YScCuAg in P4mm, tetragonal / r²SCAN / bare intraband plasma frequency ħω_p: 4.31 eV / lowest bare plasma energy over all polarisations: 3.43 eV / lowest plasmon energy: 11.78 eV / negative of the ratio of the real to the imaginary part of the permittivity at 633 nm: 0.37 / solar absorptance α_s (opaque): 39 % / daylight transmittance of a 10 nm film: 45 %
YGa4Al in Pmma, orthorhombic / r²SCAN / bare intraband plasma frequency ħω_p: 5.51 eV / lowest bare plasma energy over all polarisations: 5.28 eV / lowest plasmon energy: 14.27 eV / negative of the ratio of the real to the imaginary part of the permittivity at 633 nm: 0.66 / solar absorptance α_s (opaque): 23 % / daylight transmittance of a 10 nm film: 10 %
Sc2Pd2Bi in P4/mbm, tetragonal / r²SCAN / bare intraband plasma frequency ħω_p: 4.57 eV / lowest bare plasma energy over all polarisations: 3.10 eV / lowest plasmon energy: 12.17 eV / negative of the ratio of the real to the imaginary part of the permittivity at 633 nm: 0.04 / solar absorptance α_s (opaque): 39 % / daylight transmittance of a 10 nm film: 21 %
Pd6Au2BP in R-3, rhombohedral / r²SCAN / bare intraband plasma frequency ħω_p: 3.47 eV / lowest bare plasma energy over all polarisations: 3.39 eV / negative of the ratio of the real to the imaginary part of the permittivity at 633 nm: 0.01 / solar absorptance α_s (opaque): 43 % / daylight transmittance of a 10 nm film: 23 % / width of the hyperbolic frequency range: 0.00 eV
CaScNi4 in F-43m, cubic / r²SCAN / bare intraband plasma frequency ħω_p: 3.69 eV / lowest plasmon energy: 9.56 eV / negative of the ratio of the real to the imaginary part of the permittivity at 633 nm: 0.23 / solar absorptance α_s (opaque): 36 % / daylight transmittance of a 10 nm film: 24 % / mean interband ε″ (800–2500 nm): 49
Sr3FeTiO7 in I4mm, tetragonal / r2SCAN+U / bare intraband plasma frequency ħω_p: 1.83 eV / lowest bare plasma energy over all polarisations: 0.33 eV / lowest plasmon energy: 1.06 eV / above-plasmon transparency window width: 0.00 eV / solar absorptance α_s (opaque): 79 % / daylight transmittance of a 10 nm film: 79 %
YPd2Ga5 in Immm, orthorhombic / r²SCAN / bare intraband plasma frequency ħω_p: 5.26 eV / lowest bare plasma energy over all polarisations: 4.94 eV / lowest plasmon energy: 14.13 eV / negative of the ratio of the real to the imaginary part of the permittivity at 633 nm: 0.09 / solar absorptance α_s (opaque): 36 % / daylight transmittance of a 10 nm film: 15 %
Sr2AgZn in P4/mmm / r²SCAN / bare intraband plasma frequency ħω_p: 5.06 eV / lowest bare plasma energy over all polarisations: 4.99 eV / lowest plasmon energy: 7.19 eV / negative of the ratio of the real to the imaginary part of the permittivity at 633 nm: 0.82 / solar absorptance α_s (opaque): 34 % / daylight transmittance of a 10 nm film: 51 %
rocksalt TmAs in Fm-3m, cubic / r²SCAN / bare intraband plasma frequency ħω_p: 2.02 eV / lowest plasmon energy: 11.62 eV / solar absorptance α_s (opaque): 63 % / daylight transmittance of a 10 nm film: 39 % / mean interband ε″ (800–2500 nm): 5.1
CaIn6Sn in P4/mmm, tetragonal / r²SCAN / bare intraband plasma frequency ħω_p: 6.63 eV / lowest bare plasma energy over all polarisations: 6.50 eV / lowest plasmon energy: 11.39 eV / negative of the ratio of the real to the imaginary part of the permittivity at 633 nm: 1.4 / solar absorptance α_s (opaque): 16 % / daylight transmittance of a 10 nm film: 15 %
YPdB4 in I4/mmm, tetragonal / r²SCAN / bare intraband plasma frequency ħω_p: 2.76 eV / lowest plasmon energy: 18.26 eV / negative of the ratio of the real to the imaginary part of the permittivity at 633 nm: 0.08 / solar absorptance α_s (opaque): 48 % / daylight transmittance of a 10 nm film: 35 % / width of the hyperbolic frequency range: 0.00 eV
La2PtAg in P21/m / r²SCAN / bare intraband plasma frequency ħω_p: 3.79 eV / lowest bare plasma energy over all polarisations: 3.01 eV / lowest plasmon energy: 11.57 eV / negative of the ratio of the real to the imaginary part of the permittivity at 633 nm: 0.38 / solar absorptance α_s (opaque): 42 % / daylight transmittance of a 10 nm film: 43 %
CaMgAuAl in C2/m, monoclinic / r²SCAN / bare intraband plasma frequency ħω_p: 4.22 eV / lowest bare plasma energy over all polarisations: 3.65 eV / lowest plasmon energy: 11.93 eV / negative of the ratio of the real to the imaginary part of the permittivity at 633 nm: 0.34 / solar absorptance α_s (opaque): 35 % / daylight transmittance of a 10 nm film: 27 %
LaMgGa2 in Pnma / r²SCAN / bare intraband plasma frequency ħω_p: 3.35 eV / lowest bare plasma energy over all polarisations: 2.46 eV / lowest plasmon energy: 12.39 eV / solar absorptance α_s (opaque): 47 % / daylight transmittance of a 10 nm film: 23 % / width of the hyperbolic frequency range: 0.00 eV
La2Au6Si3 in P-62m, hexagonal / r²SCAN / bare intraband plasma frequency ħω_p: 3.55 eV / lowest bare plasma energy over all polarisations: 2.93 eV / lowest plasmon energy: 12.28 eV / negative of the ratio of the real to the imaginary part of the permittivity at 633 nm: 0.16 / solar absorptance α_s (opaque): 42 % / daylight transmittance of a 10 nm film: 33 %
Ca5Zn4Al in P4/mmm, tetragonal / r²SCAN / bare intraband plasma frequency ħω_p: 5.72 eV / lowest bare plasma energy over all polarisations: 5.34 eV / lowest plasmon energy: 11.61 eV / negative of the ratio of the real to the imaginary part of the permittivity at 633 nm: 0.20 / solar absorptance α_s (opaque): 32 % / daylight transmittance of a 10 nm film: 35 %
MgAl3 in P6_3/mmc, hexagonal / r²SCAN / bare intraband plasma frequency ħω_p: 8.77 eV / lowest bare plasma energy over all polarisations: 8.48 eV / lowest plasmon energy: 14.71 eV / negative of the ratio of the real to the imaginary part of the permittivity at 633 nm: 2.1 / solar absorptance α_s (opaque): 11 % / daylight transmittance of a 10 nm film: 9 %
La2Zn5Si3 in P4mm / r²SCAN / bare intraband plasma frequency ħω_p: 2.94 eV / lowest bare plasma energy over all polarisations: 2.49 eV / lowest plasmon energy: 14.12 eV / solar absorptance α_s (opaque): 42 % / daylight transmittance of a 10 nm film: 18 % / width of the hyperbolic frequency range: 0.00 eV
Ta3NbAu in P-1 / r²SCAN / bare intraband plasma frequency ħω_p: 3.11 eV / lowest bare plasma energy over all polarisations: 2.91 eV / lowest plasmon energy: 20.88 eV / negative of the ratio of the real to the imaginary part of the permittivity at 633 nm: 0.34 / solar absorptance α_s (opaque): 35 % / daylight transmittance of a 10 nm film: 21 %
DyScSb in P4/nmm, tetragonal / r2SCAN+rVV10 / bare intraband plasma frequency ħω_p: 2.97 eV / lowest bare plasma energy over all polarisations: 1.69 eV / lowest plasmon energy: 14.92 eV / solar absorptance α_s (opaque): 56 % / daylight transmittance of a 10 nm film: 39 % / width of the hyperbolic frequency range: 0.00 eV
HfTi2Se in Cmcm, orthorhombic / r²SCAN / bare intraband plasma frequency ħω_p: 2.40 eV / lowest bare plasma energy over all polarisations: 2.27 eV / lowest plasmon energy: 19.64 eV / solar absorptance α_s (opaque): 44 % / daylight transmittance of a 10 nm film: 24 % / width of the hyperbolic frequency range: 0.00 eV
TaMoZn4 in F-43m / r²SCAN / bare intraband plasma frequency ħω_p: 3.46 eV / lowest plasmon energy: 17.08 eV / solar absorptance α_s (opaque): 46 % / daylight transmittance of a 10 nm film: 19 % / mean interband ε″ (800–2500 nm): 29
LaPdZn2Si in Imm2, orthorhombic / r²SCAN / bare intraband plasma frequency ħω_p: 4.78 eV / lowest bare plasma energy over all polarisations: 4.42 eV / lowest plasmon energy: 13.58 eV / negative of the ratio of the real to the imaginary part of the permittivity at 633 nm: 0.31 / solar absorptance α_s (opaque): 42 % / daylight transmittance of a 10 nm film: 32 %
Pd3B in P6_322, hexagonal / r²SCAN / bare intraband plasma frequency ħω_p: 5.33 eV / lowest bare plasma energy over all polarisations: 5.07 eV / lowest plasmon energy: 21.91 eV / negative of the ratio of the real to the imaginary part of the permittivity at 633 nm: 0.41 / solar absorptance α_s (opaque): 37 % / daylight transmittance of a 10 nm film: 29 %
Sc3Zr3RhTe2 in P-62m, hexagonal / r²SCAN / bare intraband plasma frequency ħω_p: 2.75 eV / lowest bare plasma energy over all polarisations: 1.24 eV / lowest plasmon energy: 15.81 eV / negative of the ratio of the real to the imaginary part of the permittivity at 633 nm: 0.07 / solar absorptance α_s (opaque): 43 % / daylight transmittance of a 10 nm film: 24 %
Pd5Ga2 in Pnma, orthorhombic / r²SCAN / bare intraband plasma frequency ħω_p: 3.05 eV / lowest bare plasma energy over all polarisations: 2.74 eV / negative of the ratio of the real to the imaginary part of the permittivity at 633 nm: 0.26 / solar absorptance α_s (opaque): 37 % / daylight transmittance of a 10 nm film: 22 % / width of the hyperbolic frequency range: 0.00 eV
Ba3In2GeSi in Imm2, orthorhombic / r²SCAN / bare intraband plasma frequency ħω_p: 2.06 eV / lowest bare plasma energy over all polarisations: 0.66 eV / lowest plasmon energy: 10.19 eV / threshold photon energy ħω_ib for interband absorption: 0.33 eV / solar absorptance α_s (opaque): 58 % / daylight transmittance of a 10 nm film: 29 %
Ba2MgZn4Si3 in P-4m2, tetragonal / r²SCAN / bare intraband plasma frequency ħω_p: 3.34 eV / lowest bare plasma energy over all polarisations: 1.90 eV / lowest plasmon energy: 12.11 eV / solar absorptance α_s (opaque): 48 % / daylight transmittance of a 10 nm film: 21 % / width of the hyperbolic frequency range: 0.28 eV
IrBe5 in F-43m / r²SCAN / bare intraband plasma frequency ħω_p: 5.99 eV / lowest plasmon energy: 1.94 eV / above-plasmon transparency window width: 0.00 eV / solar absorptance α_s (opaque): 44 % / daylight transmittance of a 10 nm film: 59 % / mean interband ε″ (800–2500 nm): 17
Y5In2Ga2 in Cmce, orthorhombic / r²SCAN / bare intraband plasma frequency ħω_p: 1.95 eV / lowest bare plasma energy over all polarisations: 1.64 eV / lowest plasmon energy: 12.89 eV / negative of the ratio of the real to the imaginary part of the permittivity at 633 nm: 0.29 / solar absorptance α_s (opaque): 45 % / daylight transmittance of a 10 nm film: 37 %
La3Pd2Al7 in R-3m, rhombohedral / r²SCAN / bare intraband plasma frequency ħω_p: 3.94 eV / lowest bare plasma energy over all polarisations: 3.57 eV / lowest plasmon energy: 13.36 eV / negative of the ratio of the real to the imaginary part of the permittivity at 633 nm: 0.03 / solar absorptance α_s (opaque): 39 % / daylight transmittance of a 10 nm film: 18 %
Ti2MnCoRh2Ga2 in P-4m2, tetragonal / r²SCAN / bare intraband plasma frequency ħω_p: 2.58 eV / lowest plasmon energy: 15.48 eV / solar absorptance α_s (opaque): 49 % / daylight transmittance of a 10 nm film: 20 % / width of the hyperbolic frequency range: 0.00 eV / mean interband ε″ (800–2500 nm): 28